Compound; Space group; Case; Functional; Result
orthorhombic Co9Ag; Amm2; -; PBE; "ρ_calc 9.160 g cm⁻³; average nearest-neighbor distance 2.450 Å; cell length a 4.083 Å; b lattice parameter 12.86 Å; c-axis lattice parameter 4.407 Å; ⟨dNN⟩ (Ag site, 12-fold coordination) 2.609 Å"
trigonal ordered ScTe0.5Se0.5; P3m1; -; PBE+D3(BJ); "ρ_calc 5.159 g cm⁻³; average nearest-neighbor distance 2.769 Å; cell length a 3.844 Å; c-axis lattice parameter 22.37 Å; d_avg (Sc site to first-shell neighbours) 2.800 Å"
rhombohedral ordered Ge0.5Sn0.5S0.5Se0.5; R3m; -; PBEsol; "ρ_calc 5.509 g cm⁻³; average nearest-neighbor distance 2.725 Å; cell length a 3.981 Å; c-axis lattice parameter 19.93 Å; ⟨dNN⟩ (Ge site, 6-fold coordination) 2.772 Å"
orthorhombic ordered Cs0.5Rb0.5InBr0.5Cl2.5; Imm2; -; PBEsol; "ρ_calc 3.568 g cm⁻³; average nearest-neighbor distance 2.799 Å; cell length a 7.597 Å; b lattice parameter 7.745 Å; c-axis lattice parameter 11.15 Å; ⟨dNN⟩ (In site, 6-fold coordination) 2.740 Å"
hexagonal NbSeS; P-6m2; -; PBE+D3(BJ); "ρ_calc 5.651 g cm⁻³; average nearest-neighbor distance 2.519 Å; cell length a 3.368 Å; c-axis lattice parameter 24.40 Å; ⟨dNN⟩ (Nb site, 6-fold coordination) 2.532 Å"
rhombohedral GePbC2; R3m; -; PBE; "ρ_calc 6.958 g cm⁻³; average nearest-neighbor distance 1.854 Å; cell length a 3.350 Å; c-axis lattice parameter 22.39 Å; ⟨dNN⟩ (Pb site, 3-fold coordination) 2.589 Å"
trigonal SnZnO2; P3m1; -; PBEsol; "ρ_calc 5.928 g cm⁻³; average nearest-neighbor distance 2.049 Å; cell length a 3.295 Å; ⟨dNN⟩ (Sn site, 4-fold coordination) 2.372 Å"
monoclinic GaTaS2Se2; P2/m; -; PBE+D3(BJ); "ρ_calc 6.126 g cm⁻³; average nearest-neighbor distance 2.482 Å; cell length a 5.767 Å; b lattice parameter 3.482 Å; c-axis lattice parameter 6.386 Å; conventional unit-cell parameter β 92.25 degrees"
orthorhombic GaAlO3; Imma; at a pressure of 9 GPa; LDA; "ρ_calc 5.595 g cm⁻³; average nearest-neighbor distance 1.814 Å; ⟨dNN⟩ (Ga site, 12-fold coordination) 2.479 Å"
tetragonal ordered Sr0.5Ca0.5PbO3; P4/mmm; -; PBEsol; "ρ_calc 7.116 g cm⁻³; average nearest-neighbor distance 2.272 Å; cell length a 4.207 Å; c-axis lattice parameter 8.413 Å; ⟨dNN⟩ (Pb site, 6-fold coordination) 2.104 Å"
rhombohedral Li2TaSbO6; R-3; -; PBE; "ρ_calc 6.340 g cm⁻³; average nearest-neighbor distance 1.985 Å; cell length a 5.202 Å; c-axis lattice parameter 13.83 Å; ⟨dNN⟩ (Li site, 3-fold coordination) 1.981 Å"
trigonal ordered CuGaS0.75Se1.25; P3m1; -; PBE+D3(BJ); "ρ_calc 5.062 g cm⁻³; average nearest-neighbor distance 2.368 Å; cell length a 3.794 Å; c-axis lattice parameter 26.95 Å; ⟨dNN⟩ (Cu site, 4-fold coordination) 2.329 Å"